Computed values

With r²SCAN, we obtain for ordered Sc0.25Al0.75N (Cm) a shallow-donor binding energy in the hydrogenic effective-mass approximation of 56.2 meV, a donor Bohr radius of 13.3 angstrom and an ε_static (point-charge screening) of 9.6.
Calculations on Ba24 O40 Sn7 Ti1 (I-4m2) with HSE06 yield a cell volume per atom of 18.4 A^3/atom.